DFT results

Task: estimate the rev-vdW-DF2 result for orthorhombic CsAu2Cl3 (Cmcm, #63) (remark: doubtful: it relaxed to a cell whose proportions differ from the given one's by over 8%).
Answer: hole effective mass mh* harmonically averaged over directions 0.926 mₑ

Q: What does LDA give for cubic Se (selenium) (Pm-3m, #221) (remark: doubtful: it includes the strain energy of another functional's geometry)?
A: The total energy with respect to the P3221 structure is 28.55 meV atom⁻¹.

Q: What does SevenNet-0 (machine-learned potential) give for cubic V2C (divanadium carbide) (Fd-3m, #227)?
A: The minimum optical phonon frequency ω_min at the Γ point (imaginary modes negative) is 160.7 cm-1.

Q: What does r2SCAN give for hexagonal ZrScInC (P-6m2, #187) (biaxially strained by -3% in the (10-10) plane)?
A: The D(E) averaged from about 0.2 eV below to about 0.2 eV above EF is 0.533 states/eV per atom and the mean biaxial stress (tension positive) is -8.011 GPa.

Q: What does PBE give for zinc blende SiGe (F-43m, #216) (strained +3.6% in shear between [110] and [001]) (remark: doubtful)?
A: The average electronic part of the relative permittivity is 15.90.

Q: What does PBE give for monoclinic B2NP (Cm, #8) (biaxially strained by -0.75% in the (001) plane)?
A: The hole effective mass mh* harmonically averaged over directions is 0.404 mₑ.

Q: What does MACE-MPA-0 (machine-learned potential) give for Si5GeN8 (Pm) (+1.5% biaxial strain in the (001) plane)?
A: The volume is 11.1 Å3/atom.

Q: What does PET-OMat-S (machine-learned potential) give for cubic NbP (niobium phosphide) (Fm-3m, #225)?
A: The volume is 16.5 Å3/atom.

Q: What does PBEsol give for orthorhombic MnNBr (Cmmm, #65) (pressurized to 6 GPa)?
A: The net spin moment is 0.88 μB/atom.

Task: estimate the HSE06@PBE result for Ba2ZnWO6 (Fm-3m) (-2.4% uniaxial strain along [110]).
Answer: calculated VBM–CBM gap 4.79 eV

Q: What does PBE+D3(BJ) give for BiSbSe3 (P21/m)?
A: The relative energy vs. the R3m ordering with 33% heteroatomic pairs is -3.987 meV atom⁻¹.

Task: estimate the rVV10 result for trigonal Ge2Ga2Te5 (P-3m1, #164) (biaxially strained by +2.4% in the (0001) plane).
Answer: volume 28.9 Å3/atom

Q: What does rev-vdW-DF2 give for hexagonal TaWSe4 (P-6m2, #187) (biaxially strained by +1.5% in the (0001) plane)?
A: The D(E) averaged from about 0.2 eV below to about 0.2 eV above EF is 0.438 states/eV per atom, the strain energy is 6.007 meV atom⁻¹ and the mean biaxial stress (tension positive) is 3.027 GPa.

Task: estimate the PBEsol result for AuGd (Pm-3m).
Answer: Fermi velocity averaged over the Fermi surface 5.092 10⁵ m/s and maximum local spin moment 6.971 μB

Task: estimate the LDA result for hexagonal PbSi4C7 (P-6, #174) (pressurized to 2 GPa).
Answer: volume 12.7 Å3/atom

Q: What does PBEsol give for orthorhombic TaMn3Zn4 (Cmmm, #65) (biaxially strained by -0.75% in the (100) plane)?
A: The net spin moment is 0.96 μB/atom.

Task: estimate the optB88-vdW result for tetragonal perovskite lead titanate (remark: doubtful: the k-points may have missed a band edge, or a crossing of bands).
Answer: electron effective mass m* 0.85 mₑ

Q: What does PBEsol give for monoclinic Ta2Nb4O15 (Cm, #8)?
A: The hole effective mass mh* harmonically averaged over directions is 2.022 mₑ.

Task: estimate the PBEsol result for rhombohedral ZrTiN2 (R-3m, #166).
Answer: D(E) averaged from about 0.2 eV below to about 0.2 eV above EF 0.385 states/eV per atom

Q: What does PET-OMat-S+D3(BJ) (machine-learned potential) give for rhombohedral Bi2Te2Se (R3m, #160) (+0.8% [1-100] uniaxial strain)?
A: The strain energy is 0.244 meV atom⁻¹ and the uniaxial stress σ (positive in tension) is 0.304 GPa.

Task: estimate the revPBE result for cubic W3Tc (Pm-3n, #223).
Answer: D(E) averaged from about 0.2 eV below to about 0.2 eV above EF 0.935 states/eV per atom

Task: estimate the PBEsol result for monoclinic In3GaN4 (Pm, #6) (biaxially strained by +1% in the (001) plane) (remark: doubtful: the gap is so narrow that the bands may be crossed or inverted).
Answer: calculated direct gap Eg,dir 0.029 eV

Q: What does PBEsol give for monoclinic SrLa2ZrO6 (P2_1/c, #14)?
A: The electron effective mass m* is 1.04 mₑ.

Q: What does PBEsol give for orthorhombic Pb2HfTiO6 (Pmm2, #25) (remark: doubtful)?
A: The hole effective mass mh* harmonically averaged over directions is 0.531 mₑ.